Simulation summary

| Crystal | Space group | Functional | Result |
|---|---|---|---|
| triclinic Li4Tl2Al2Se3S5 | P1 | GGA-PBEsol | density ρ 4.055 g/cm³; average nearest-neighbour interatomic distance 2.365 angstrom; cell parameter a 6.823 angstrom; lattice parameter b 6.838 angstrom; lattice constant c 8.149 angstrom; average nearest-neighbor distance around Se (CN = 4) 2.524 angstrom |
| monoclinic CdHgZn2Sn4Sb8 | C2 | r²SCAN | density ρ 5.887 g/cm³; average nearest-neighbour interatomic distance 2.706 angstrom; cell parameter a 9.085 angstrom; lattice parameter b 12.95 angstrom; lattice constant c 9.079 angstrom; cell angle beta (conventional cell) 90.05 ° |
| monoclinic PtAuAg10 | Cm | GGA-PBEsol | density ρ 12.31 g/cm³; average nearest-neighbour interatomic distance 2.837 angstrom; cell parameter a 5.687 angstrom; lattice parameter b 9.383 angstrom; lattice constant c 7.573 angstrom; cell angle beta (conventional cell) 100.8 ° |
| orthorhombic Cu2HgGeTe2S2 | Pmn2_1 | r²SCAN | density ρ 6.162 g/cm³; average nearest-neighbour interatomic distance 2.414 angstrom; cell parameter a 8.251 angstrom; lattice parameter b 6.976 angstrom; lattice constant c 6.739 angstrom; average nearest-neighbor distance around S (CN = 4) 2.402 angstrom |
| Ta8V3Mo | I4mm | r²SCAN | density ρ 14.07 g/cm³; average nearest-neighbour interatomic distance 2.758 angstrom; cell parameter a 4.544 angstrom; lattice constant c 19.39 angstrom; average nearest-neighbor distance around Mo (CN = 8) 2.759 angstrom; average nearest-neighbor distance around V (CN = 8) 2.751 angstrom |
| tetragonal Ba2IrRhSb2F2 | P-4m2 | r²SCAN | density ρ 7.748 g/cm³; average nearest-neighbour interatomic distance 2.631 angstrom; average nearest-neighbor distance around Rh (CN = 4) 2.609 angstrom; average nearest-neighbor distance around Ir (CN = 4) 2.609 angstrom |
| monoclinic Zr4TeSSe6 | Pm | r²SCAN+D3(BJ) | density ρ 5.238 g/cm³; average nearest-neighbour interatomic distance 2.669 angstrom; cell parameter a 6.570 angstrom; lattice parameter b 3.806 angstrom; lattice constant c 12.66 angstrom; cell angle beta (conventional cell) 90.07 ° |
| orthorhombic Ba4SO3 | Cmce | HSE | density ρ 5.491 g/cm³; average nearest-neighbour interatomic distance 2.671 angstrom; cell parameter a 8.163 angstrom; lattice parameter b 13.29 angstrom; lattice constant c 7.020 angstrom; average nearest-neighbor distance around O (CN = 6) 2.848 angstrom |
| tetragonal Zr2Nb2Ta4SiGe3 | I4mm | r²SCAN | density ρ 10.42 g/cm³; average nearest-neighbour interatomic distance 2.717 angstrom; cell parameter a 5.370 angstrom; lattice constant c 14.79 angstrom; average nearest-neighbor distance around Ge (CN = 9) 2.764 angstrom; average nearest-neighbor distance around Si (CN = 9) 2.736 angstrom |
| rhombohedral CuAg3Ge4P4S4 | R3m | r²SCAN | density ρ 4.638 g/cm³; average nearest-neighbour interatomic distance 2.259 angstrom; cell parameter a 7.645 angstrom; lattice constant c 19.73 angstrom; average nearest-neighbor distance around Cu (CN = 4) 2.321 angstrom; average nearest-neighbor distance around Ag (CN = 4) 2.468 angstrom |
| orthorhombic Ti2MoWAg6Al6 | Fmmm | GGA-PBEsol | density ρ 7.731 g/cm³; average nearest-neighbour interatomic distance 2.745 angstrom; cell parameter a 7.976 angstrom; lattice parameter b 8.211 angstrom; lattice constant c 15.54 angstrom; average nearest-neighbor distance around Mo (CN = 12) 2.803 angstrom |
| Mg2SnGeN4 | Pc | HSE | density ρ 4.829 g/cm³; average nearest-neighbour interatomic distance 1.935 angstrom; cell parameter a 5.314 angstrom; lattice parameter b 5.702 angstrom; lattice constant c 8.557 angstrom; cell angle beta (conventional cell) 128.3 ° |
| tetragonal NaCu2CaYS4 | P-42m | r²SCAN | density ρ 3.184 g/cm³; average nearest-neighbour interatomic distance 2.539 angstrom; cell parameter a 5.877 angstrom; lattice constant c 6.150 angstrom; average nearest-neighbor distance around Na (CN = 4) 2.801 angstrom; average nearest-neighbor distance around Cu (CN = 4) 2.477 angstrom |
| Nb6ZrV2Cr3 | Cmmm | GGA-PBEsol | density ρ 8.109 g/cm³; average nearest-neighbour interatomic distance 2.658 angstrom; cell parameter a 4.363 angstrom; lattice parameter b 13.31 angstrom; lattice constant c 6.393 angstrom; average nearest-neighbor distance around V (CN = 8) 2.762 angstrom |
| tetragonal CaZrNb2O8 | I-4m2 | r²SCAN | density ρ 4.441 g/cm³; average nearest-neighbour interatomic distance 1.907 angstrom; cell parameter a 7.151 angstrom; lattice constant c 6.509 angstrom; average nearest-neighbor distance around Nb (CN = 4) 1.843 angstrom |
| Ca3MgB16 | Pm | r²SCAN | density ρ 2.739 g/cm³; average nearest-neighbour interatomic distance 1.881 angstrom; cell parameter a 5.444 angstrom; lattice parameter b 4.382 angstrom; lattice constant c 8.069 angstrom; cell angle beta (conventional cell) 90.54 ° |